First-principles data

Within r²SCAN, Ti2Ni2IrPtGa2 (Pm, #6) is found to have an energy above hull of 21 meV/atom, a cohesive energy of 5.35 eV/atom, a states at Fermi level of 0.60 per eV per atom, an unenhanced Sommerfeld coefficient of 11.36 mJ/(mol K²), a density of 11.24 g/cm³ and a formation energy with spin-orbit coupling of -0.702 eV/atom.
Within r²SCAN, Rb3NiH5 (P4/mbm, #127) is found to have an energy above hull of 17 meV/atom.
Within r²SCAN, Nb9Mn4Ge (I4/mcm, #140) is found to have an energy above hull of 8 meV/atom.
Within r²SCAN, TiCoZn2 (P2_1/m, #11) is found to have an energy above hull of 61 meV/atom.
Within r²SCAN, In6Ga5 (C2/m, #12) is found to have an energy above hull of 75 meV/atom.
In16Sn12Bi (Cm) was studied in r²SCAN, where its energy above hull equals 99 meV/atom.
Within r2SCAN+rVV10, C30H15IN9 (P1, #1) is found to have an energy above hull of 381 meV/atom, a cohesive energy of 5.43 eV/atom and a formation energy with spin-orbit coupling of 0.219 eV/atom.
VMnAl (I4mm, #107) was studied in r²SCAN, where its energy above hull equals 31 meV/atom.
Within r²SCAN, In12Sn3Sb (P4/mmm, #123) is found to have an energy above hull of 101 meV/atom.
Within r²SCAN, MnAl3 (Pnma) is found to have an energy above hull of 93 meV/atom, a cohesive energy of 3.63 eV/atom, a states at Fermi level of 0.36 per eV per atom, an unenhanced Sommerfeld coefficient of 3.44 mJ/(mol K²) and a density of 3.79 g/cm³. Experiment gives MnAl3 (phase not stated) a density of 3.896 g/cm³ (X-ray).
VAgAl2 (P4/mmm, #123) was studied in r²SCAN, where its energy above hull equals 93 meV/atom.
Within r²SCAN, CaIn2Ga4 (Cmcm) is found to have an energy above hull of 33 meV/atom.
CsHg(CO3)2 (C2/c, #15) was studied in r²SCAN, where its energy above hull equals 59 meV/atom.
Within r²SCAN, La2Ni3IrAs4 (P-4m2, #115) is found to have an energy above hull of 36 meV/atom.